DFT results

## sodium chloride (001), 11.2 Å film
SCAN results
EA: 1.16 eV
experiment: NaCl (rock salt, Fm-3m): electron affinity = 0.5 eV (single crystal, from lowering of Na work function at Na colloids in NaCl, photoconductivity versus photoemission threshold)

## silica, (0001) slab, about 9 Å thick, with Se for the outermost O
DFT (PBE) results
EA: 4.01 eV

## Ga2NP (11-20) [P3m1], 7.0 Å film
DFT (PBEsol) results
EA: 4.24 eV

## Al2AsSb (11-20) [R3m], 14.6 Å film
DFT (PBEsol) results
EA: 4.52 eV

## In3AlGa2S3Se3 [Cm], 2D sheet, 3 layers
PBEsol+D3 results
remark: doubtful
EA: 4.21 eV

## CdHgS2 [P3m1], (11-20) surface, 8.3 Å film
rev-vdW-DF2 results
EA: 4.85 eV

## Bi3SbTe6, V_Te^0 defect (site 1 of 6) in a sheet, 20-atom cell
DFT (PBE) results
EA: 4.36 eV

## Sn8Te3SSe4, 2D sheet
DFT-LDA results
EA: 3.69 eV

## Ga2AsP (010) [Cm], 17.6 Å film
DFT (PBEsol) results
EA: 3.92 eV

## InAlN2 (100) [Pna21], 14.3 Å film
HSE06@PBE results
EA: 4.01 eV

## ScCu2InO4 (11-20) [P-3m1], 8.1 Å film
DFT-LDA results
EA: 4.08 eV

## NaLiAl2Se4 (100) [C2221], 9.1 Å film
HSE06@PBE results
EA: 3.24 eV

## GeCrTe3 [R-3], 2D sheet, 2 layers
DFT (PBEsol) results
EA: 4.70 eV

## Sn2GeSe6 [P-31m], 2D sheet, 2 layers
HSE06@PBE results
EA: 5.30 eV

## Ge2TeSe, 2D sheet
revPBE results
EA: 3.24 eV

## In3Ga2AlP6 (100) [C2], 12.0 Å film
DFT (PBE) results
EA: 4.00 eV